| crystal | space group | theory | calculated VBM–CBM gap [eV] | experimental value |
|---|---|---|---|---|
| Mg3ZnSe4 (magnesium zinc selenide) | #121 | HSE06 | 3.26 | - |
| Heusler ZrPd2Al | Fm-3m | WC | 0.00 | band gap 0 eV (Heusler, a metal, no gap) |